Within r2SCAN, RhAs₂ (P2₁/c, no. 14) is found to have an energy above the convex hull of 0.0 meV atom⁻¹, a cohesive energy (E_coh) of 4.29 eV/atom and a ρ of 8.01 g/cm3. Experiment gives it a density of 8.15 g/cm³ (arsenopyrite, 298 K).
Ca2Ni6SiB (R-3m) was studied in r2SCAN, where its ε2^inter(0.5 eV) equals 83, its ε2^inter(0.75 eV) equals 69, its ε2^inter(1 eV) equals 42, its ε2^inter(1.25 eV) equals 28, its ε2^inter(1.5 eV) equals 25 and its ε2^inter(2 eV) equals 15.
AuAgTe₂ (Immm, no. 71) was studied in r2SCAN+rVV10, where its DOS(EF) (with SOC) equals 0.27 per eV per atom.
AlNi₄Hf (F4̄3m, no. 216) was studied in r2SCAN, where its absorption cross section per particle volume (C_abs/V) for a small sphere immersed in water, 400 to 700 nm equals 14 μm²/μm³ and its absorption cross section per particle volume (C_abs/V) for a small sphere immersed in water, 700 to 1350 nm equals 4.9 μm²/μm³.
Within r2SCAN, InAu₂Ag₂MgSc₂ (P4̄m2, no. 115) is found to have a 3d-projected electron count per Sc site in the occupied bands of 2.0, an occupied Sc 3d band centre relative to EF of -2.15 eV, a 4d-projected electron count per Ag site in the occupied bands of 9.8, an occupied Ag 4d band centre relative to EF of -5.39 eV, a 5d-projected electron count per Au site in the occupied bands of 9.6 and an occupied Au 5d band centre relative to EF of -5.08 eV.
Within r2SCAN, PtIrLa (Imma, no. 74) is found to have a density of states at the Fermi energy of 0.63 per eV per atom.
Within r2SCAN+rVV10, C₁₆H₈F₄I₂N₂O₂ (P1̄, no. 2) is found to have a mean Bader charge on carbon atoms of 0.24 e, a mean Bader charge on hydrogen atoms of 0.12 e, a mean Bader charge on oxygen atoms of -0.64 e, a mean Bader charge on nitrogen atoms of -0.70 e, a mean Bader charge on iodine atoms of 0.31 e and a mean Bader charge on fluorine atoms of -0.68 e.
Within r2SCAN+rVV10, Al₂MnTe₄ (I4̄, no. 82) is found to have a formation enthalpy of -0.55 eV/atom.
Within r2SCAN+rVV10, CaLa2Bi9 (P4/mmm) is found to have an incompressibility of 56 GPa.
Ag₄Mg₄Sr₃ (Immm, no. 71) was studied in r2SCAN, where its absorption cross section per particle volume (C_abs/V) for a small sphere immersed in water, 400 to 700 nm equals 28 μm²/μm³ and its absorption cross section per particle volume (C_abs/V) for a small sphere immersed in water, 700 to 1350 nm equals 3.2 μm²/μm³.
Cs3TlCl6 (P21/c) was studied in r2SCAN+rVV10, where its V/N equals 36.4 Å3/atom.
VInF₃ (C2/m, no. 12) was studied in r2SCAN+U+rVV10, where its mean V spin moment together with the spin it induces in its surroundings equals 3 μB.